First-principles data

With DFT (PBEsol), we obtain for Al5Ge (space group Cmmm) a magnetization M of 0.00 μB per atom.

Calculations on Hf$_3$C$_2$O (space group P$\bar{3}$m1, trigonal) with r2SCAN meta-GGA yield a density ρ of 12.90 g/cc, a formation energy with respect to competing phases of 68 meV per atom, a cohesive energy E$_c$ of 7.89 eV/atom and a density of states at the Fermi energy of 0.23 per eV per atom.

With r2SCAN meta-GGA, we obtain for AlGeTe (space group R$\bar{3}$m, rhombohedral) a minimum anti-site pair energy of 1.14 eV.

Calculations on TbMoB$_4$ (space group Pbam, orthorhombic) with a search for surface states (r2SCAN) (remark: may differ on a face or cut of like energy; 4f levels left out) yield a computed part of the energy gap E$_g$ taken up by surface states of 0.27 eV.